- CuAu-I-type Ga2SbAs, +1.6% biaxial strain in the (110) plane: AM05 cell volume per atom 26.2 Å³ per atom
- C2 Mo1 N3 Ti4 [No. 160]: PBEsol ΔHf -1.31 eV/atom